(001) Ti(IO3)4 surface in P-1 / band alignment (HSE06, as a correction to r2SCAN+rVV10) / limiting barrier from silicon by HSE06: -0.52 eV / barrier for holes from silicon by HSE06 at the most stable face: 3.13 eV / barrier for electrons from silicon by HSE06 at the most stable face: -0.52 eV
(001) RbKNa2Bi2Si2O7(CO3)2 surface in P1 / band alignment (HSE06, as a correction to r2SCAN+rVV10) / limiting barrier from silicon by HSE06: 1.12 eV / barrier for holes from silicon by HSE06 at the most stable face: 1.12 eV / barrier for electrons from silicon by HSE06 at the most stable face: 3.00 eV
(0001) MgNi4O8 surface in R-3m / band alignment (HSE06, as a correction to r2SCAN+U+rVV10) (remark: about 0.6 eV less on a face of like energy; a learned potential puts a cut that couldn't be used 0.11 J/m² lower) / limiting barrier from silicon by HSE06: -0.23 eV